compound	symmetry	system	theory	CBM depth below vacuum [eV]
tetragonal Ba2 F2 Fe2 O1 Se2	I4/mmm	(100) face, film 4.1 angstroms in thickness	DFT (PBEsol)	4.09
orthorhombic ordered GaP0.4Sb0.6	Imm2	(100) face, film 4.1 angstroms in thickness	PBEsol+D3(BJ)	3.62